DFT results

PBE run on Cu Σ5(210) grain boundary co-doped with B and Nb finished: separation work = 2.98 J m-2, ΔE_seg = -1.69 eV per solute, weakest-bound solute segregation energy = -2.06 eV, grain boundary excess length = 0.951 angstrom